DFT results

* an O vacancy near the interface of HfO2/SiO2 on Si(110), 0.5 Å into the amorphous SiO2 from interface 1, the upper (110) face of Si against SiO2, total charge 0, reaction: Si-Si + HF → Si-F + H-Si: hybrid DFT (HSE06) (remark: one path at one site in one model; not checked against measurements) initial-state energy, EIS, with the lone neutral site and HF in the gas phase as the energy zero 1.31 eV, energy of the transition state with respect to the neutral site plus free HF 1.59 eV, energy of the reaction-path end point relative to the neutral site and HF at infinite separation -0.94 eV
* amorphous ternary oxide containing gallium and zinc in a mole ratio of 2 to 1, O atom (bonded to 3 Ga at 1.82 to 1.96 Å), no defects, quench #3: DFT (r2SCAN) (remark: such values missed their lab check; a learned potential made the glass) ¹⁷O quadrupolar coupling constant C_Q 3.56 MHz, electric field gradient asymmetry parameter 0.18
* bare monoclinic HfO2(-111), Cl atom (bonded to Cl, and to Hf of the surface) of intact adsorbed Cl2, coverage 0.76 per nm²: r²SCAN on r²SCAN+rVV10 geometries (remark: at best metastable, as a reacted form is lower; less sure, as electrons probably drifted into a level that the hole pulls down) Cl Bader charge (core-hole state, incl. hole charge) 0.28 e, screening electrons gained by the adsorbate with the core hole (Bader count, which overstates charge transfer) 0.55
* a single Mn adatom at an A step (with a square microfacet) of Ru(0001): transition-state theory on PBEsol (remark: the same calculation in r2SCAN+rVV10 missed its lab check on barriers) per-path rate constant for hopping along the foot of the step at 25 °C 780 s⁻¹, per-path rate constant for hopping along the foot of the step at 100 °C 71000 s⁻¹, per-path rate constant for hopping along the foot of the step at 250 °C 1.2e+07 s⁻¹, per-path rate constant for hopping along the foot of the step at 400 °C 2.1e+08 s⁻¹
* amorphous phase of In-Ga-Zn-O with 2:3:1 cation stoichiometry, O atom (neighbours Zn at 2.01 Å (which has 3 O), In at 2.12 Å (5 O), In at 2.15 Å (6 O), In at 2.30 Å (6 O); 2.71 Å from the defect) at an O vacancy (charge 0; the missing O was bonded to 2 In, 1 Ga and 1 Zn; nearest metals Zn at 1.6 Å, Ga at 1.7 Å, In at 2.4 Å, In at 2.6 Å and In at 3.5 Å): r²SCAN ΔSCF (remark: not checked against measurements; a learned potential made the glass) oxygen 1s core-level binding energy minus its mean value in the film without defects 0.06 eV
* w-AlN, (Mg_{Al}–Ge_{Al}) defect complex, charge +1, spin 1/2, about Cs symmetry, nucleus: Mg with 4 N at 1.99 to 2.20 Å, part of the defect, 2.2 Å from the atom with the most spin: hybrid DFT (HSE06) (remark: the isotropic part lacks core polarization) ²⁵Mg principal hyperfine coupling constant of smallest magnitude 3.72 MHz, principal value of A(²⁵Mg) with the second-largest magnitude 10.1 MHz, ²⁵Mg principal hyperfine coupling constant of largest magnitude 10.1 MHz
* aqueous SiF3-NHCH3 + F⁻ reaction (Si–N cleavage, SiCN cluster model), 3 extra explicit H2O, [etchant] = 1 M, associative pathway: ωB97M-V/SMD//B3LYP-D4 (remark: this method missed its lab check) Gibbs free energy of the reactant complex relative to the separated reactants at 25 °C 25.4 kJ/mol, Gibbs energy change from the separated reactants to the first intermediate (adduct) at 25 °C -26.4 kJ/mol, G(INT2, adduct) − G(separated reactants) at 25 °C 12.0 kJ/mol, relative Gibbs energy of intermediate 3 (adduct, 25 °C, separated reactants = 0) -80.4 kJ/mol, G(TS4) − G(separated reactants) for Si-N cleavage at 25 °C -36.7 kJ/mol, Gibbs free energy of the product complex relative to the separated reactants at 25 °C -74.8 kJ/mol
* Al-site-doped AlAs (F-43m) with 6.8×10²⁰ Cd atoms per cm³ (3.12% of that sublattice), periodic charge-neutral doping, pristine r2SCAN lattice constants: DFT (r2SCAN) (remark: not checked against measurements) SOC correction to EV − EF in a rigid-band model of the pristine host at equal hole density 0.077 eV
* Al(Me-amd)I2 adsorbed on Al/Ni-terminated NiAl(110), Me-amd: N,N'-dimethylacetamidinate: rev-vdW-DF2 (remark: this method missed its lab check on binding energies; some starts fell apart, so it may be short-lived) harmonic free energy of adsorption at 10 Pa and 200 °C -0.11 eV, harmonic free energy of adsorption at 10 Pa and 300 °C 0.23 eV
* tetragonal SrTiO3 [I4/mcm], Pd on Ti's site, net spin 0 μB at charge 0 and 1 μB at charge -1: HISS (remark: depends on the cell's size; may include a distortion of the host itself; such values missed their lab check) 0 K emission peak width (FWHM) for capture of a VBM hole by the -1 charge state 0.55 eV
* IrAl3 [P63/mmc], substitutional Al on the Ir sublattice paired with a single Ir vacancy: DFT (r2SCAN) (remark: this method missed its lab check on diffusion in compounds; its lowest form is Al vacancy plus 2 × Al on Ir's site; a lower path may exist; may depend on the cell's size; may not be converged with the cell's size; the crystal distorts easily, so it may depend on the cell) migration barrier perpendicular to the c axis 4.11 eV, Em (⊥ c) from the lowest metastable minimum on the path 3.29 eV, activated-state energy for defect transport parallel to the basal plane, measured from the unreconstructed structure 3.68 eV, migration energy along the c axis 4.11 eV, diffusion barrier along [001] with the lowest metastable state along the pathway as the energy zero 3.29 eV, activated-state energy for defect transport in the c direction, measured from the unreconstructed structure 3.68 eV
* pristine Ag(111) slab, band of the symmetric C-H stretch of CH3 bonded to N (2 modes per cell) at the reacting site after the step SiMe3(NMe2) → SiMe3* + NMe2*, cell area 1.2 nm²: rev-vdW-DF2 (remark: such values missed their lab check in r2SCAN+rVV10; the product may have lower forms) intensity-weighted centroid of the harmonic frequencies 2835 cm⁻¹